Calculated properties

* zinc-blende ZnSe [F-43m], Se on Zn's site, charge 0, atom: Se with 3 Zn at 2.37 to 2.38 Å, 3.3 Å from the defect: r²SCAN ΔSCF (remark: such values missed their lab check, which had only other elements) binding-energy shift of the Se 3d photoemission peak from its position in the defect-free material -0.83 eV, initial-state component of the selenium 3d XPS chemical shift, referenced to the defect-free host -0.89 eV, final-state term of the Se 3d CLS (referenced to the defect-free bulk) 0.06 eV